Calculated properties

Formula & Symmetry & Theory & Total magnetic moment per atom [Bohr magnetons per atom] \\
\hline
In3Fe3Si2 & P-1, no. 2 & DFT-r2SCAN & 0.00 \\
Zn2Cu2Li & Cmcm, no. 63 & DFT-r2SCAN & 0.00 \\